DFT results

- BrFPb, two-dimensional structure: HSE03 calculated VBM–CBM gap 3.83 eV
- CdMgSe3Zn (space group P63mc), at a pressure of 6 GPa: SCAN0 calculated VBM–CBM gap 3.29 eV
- ordered Mg0.25Cd0.75O (space group Cmmm), ordered, space group P2/m: DFT-HSE06 calculated VBM–CBM gap 1.34 eV
- BFeY (space group P4/nmm): WC calculated VBM–CBM gap 0.00 eV
- F6PtTa (space group Fm-3m): DFT-r2SCAN calculated VBM–CBM gap 0.00 eV
- weberite CrF7Na2Ni: PBE0 calculated VBM–CBM gap 6.09 eV
- SbSe2 (space group C2/m), +3% biaxial strain in the (001) plane, other dimensions held: r2SCAN50 calculated VBM–CBM gap 3.35 eV
- La2O5Se2Ti2 (space group I4/mmm): B3PW91 calculated VBM–CBM gap 1.65 eV
- BrI2NbO (space group C2/m), (010) biaxial strain, ε = -1%: vdW-DF-C09 calculated VBM–CBM gap 0.61 eV
- C7H11NO5 (space group P-1), +1% uniaxial strain along [010]: DFT-r2SCAN calculated VBM–CBM gap 2.99 eV
- RbHf2Cl6 (space group P-31m): DFT-HSE06 calculated VBM–CBM gap 0.00 eV
- AlAsGaP (space group Pmm2), -3% biaxial strain parallel to (001), zero out-of-plane strain: DFT-PBEsol calculated VBM–CBM gap 0.86 eV